Calculated properties

orthorhombic Mn2CoSn in Imm2, #44, V_Sn[0], Sn-rich | DFT (r2SCAN) (remark: ends as Co on Sn's site beside a vacancy of Co) | defect formation energy 1.12 eV
Heusler MgNi2In, V_In[0], In-rich | DFT (r2SCAN) (remark: ends as Ni on In's site beside a vacancy of Ni) | defect formation energy 1.47 eV